Computed values

When (tert-butylimido)tris(dimethylamido)tantalum adsorbed on amorphous SiO2 surface bearing 4.1 OH groups per nm² (at a gas pressure of 10 Pa, in a 1.45 nm² simulation cell) is calculated with transition-state theory on optB88-vdW//r2SCAN+rVV10 (remark: not checked against measurements; one patch of a glass that a learned potential made; the slab has a lower form), the log10 of the equilibrium fractional coverage by the intact molecule at 250 °C, ignoring reactions is -0.5.